Computed values

We ran r²SCAN on Cu2MgCa2 (Immm, orthorhombic) and found that its C11 is 64.4 GPa, its C12 is 38.1 GPa, its C13 is 36.8 GPa, its C22 is 67.6 GPa, its C23 is 24.5 GPa and its C33 is 53.9 GPa.

We ran r²SCAN on GaZrSc (I4mm, tetragonal) and found that its bare Drude plasma energy is 3.69 eV, its lowest principal unscreened plasma frequency is 2.42 eV, its lowest plasmon energy is 14.89 eV, its −ε_1/ε_2 at 633 nm is 0.13, its total solar absorptance of an opaque surface is 43 % and its visible light transmittance of a 10 nm film is 22 %.